formula & system & functional & remark & energy of the segregated solute minus that of the solute on a substitutional site in bulk Mo [eV] \\
\hline
indium at the Σ11 (332)[1-10] symmetric tilt boundary of body-centered cubic Mo & substituting for Mo 1.9 Å from the boundary plane, one solute atom per 0.93 nm² & r2SCAN & this method missed its lab check & -0.20 \\